DFT results

We ran HSE06 on the (100) surface of AsLi (space group P2₁/c) (10.2 Å thick film) and found that its ionization energy is 4.09 eV.

When the (11-20) surface of AlCdSSb (space group R3m) (8.5 Å thick film) is calculated with HISS, the ionization energy is 5.93 eV.